Formula  Symmetry  System  Theory  Remark  Result  observed
ordered W0.5Mo0.5Te2  -  isolated sheet, uniaxial strain εxx = +1%, x ∥ shortest lattice vector  DFT-PBEsol  -  workfunction 4.54 eV  -
CoPtGeSi  P21  -  PET-OMat-S (machine-learned potential)  -  lowest optical phonon frequency at Γ (imaginary shown as negative) 80.37 cm-1  -
Fe3Li3O8Te  #166  -0.8% axial strain in the [0001] direction  DFT-PBEsol  -  net magnetization 0.87 μ_B/atom  -
ordered MgS0.8Se0.2  #160  -  DFT-PBEsol  -  hole conductivity effective mass (directional harmonic mean) 0.699 m_e  -
LiZn3  #225  -  DFT-PBE  -  mass density 5.880 g/cm³; mean nearest-neighbour (NN) spacing 2.651 angstrom; a 6.122 angstrom; average distance from the Zn site to its 12 nearest neighbors 2.788 angstrom  -
Co3GePtSi3  #146  -  MACE-MPA-0 (machine-learned potential)  -  E_f -0.43 eV atom⁻¹  -
indium monosulfide (InS)  -  isolated sheet, fixed InSe cell  DFT-PBEsol  -  electron affinity 4.01 eV  -
SSeSn  -  isolated sheet, uniaxial strain of +2.25% in the sheet plane, transverse to the shortest primitive vector  HSE06@PBE  -  E_vac − E_VBM 6.59 eV  -
BaTl2  #191  -  DFT-r2SCAN  -  average volume per atom 35.0 Å³/atom  -
BaHf2O6Sr  #123  P4/mmm ordering, 67% unlike pairs  DFT-PBE  doubtful: it includes the strain energy of another functional's geometry  relative energy taking the P4/mmm atomic ordering with 33% unlike-species pairs as zero 2.391 meV/atom  -
MgBiSbSe4  C2/m  +2% uniaxial strain along [100]  DFT-PBEsol  doubtful: the differences between the cells may be largely numerical noise or rounding  electron effective mass 0.27 m_e  -
HfMoN  #119  -  DFT-PBEsol  -  density of states N(E) averaged over approximately EF ± 0.2 eV 0.485 states/eV per atom  -
BiS3Sb  #160  -  PBE+D3(BJ)  -  C33 40.62 GPa; C44 24.16 GPa  -
ordered Hg0.8Zn0.2S  #160  biaxial ε∥ = -2.4%, (10-10) plane  DFT-PBE  -  a 4.211 angstrom; c-axis length 49.98 angstrom; mass density 6.852 g/cm³; mean nearest-neighbour (NN) spacing 2.495 angstrom; shortest S–neighbor distance in the first coordination shell 2.328 angstrom; distance from S to its farthest first-shell neighbor 2.567 angstrom  -
Y2TaNbO8  C2  -  MACE-MPA-0 (machine-learned potential)  without LO-TO splitting  highest phonon wavenumber at q = 0 (without LO–TO splitting) 774 cm-1  -
TaW2  Fmmm  +0.75% biaxial strain in the (001) plane  DFT (LDA)  -  average volume per atom 16.0 Å³/atom  -
2H-copper aluminum oxide  #194  biaxial ε∥ = -1.2%, (0001) plane  PET-OMat-S (machine-learned potential)  -  lowest optical phonon frequency at Γ (imaginary shown as negative) 74.00 cm-1  -
CaNb2O6Pb  #38  -3% axial strain in the [100] direction  DFT-PBEsol  -  a 3.916 angstrom; b 8.005 angstrom; c-axis length 8.017 angstrom; mass density 6.991 g/cm³; mean nearest-neighbour (NN) spacing 2.108 angstrom; shortest Ca–neighbor distance in the first coordination shell 2.529 angstrom  -
copper gallium oxide (CuGaO2)  #187  -  DFT-PBEsol  -  mass density 6.059 g/cm³; a 3.522 angstrom; average distance from the Ga site to its 5 nearest neighbors 2.063 angstrom  CuGaO2 (R-3m): density 6.034 g/cm³ (X-ray)
ordered WGe0.5Si1.5  #109  +1% axial strain in the [001] direction  DFT (LDA)  -  computed electronic band gap 0.00 eV  -
GeHf2O8Sn  #71  biaxial ε∥ = +0.5%, (100) plane  PET-OMAD-S+D3(BJ) (machine-learned potential)  -  strain energy per atom 0.621 meV/atom; average in-plane normal stress (+ tensile, − compressive) 1.747 GPa  -
ordered GeSe0.5Te0.5  #8  Cm ordering, 39% unlike pairs  DFT-r2SCAN  -  average volume per atom 25.9 Å³/atom  -
CdMg3Se6Zn2  #156  -  DFT-r2SCAN  -  electron effective mass 0.16 m_e  -
GaInPSb  #25  biaxial ε∥ = -1.6%, (001) plane  PET-OMAD-S+D3(BJ) (machine-learned potential)  -  average volume per atom 25.6 Å³/atom  -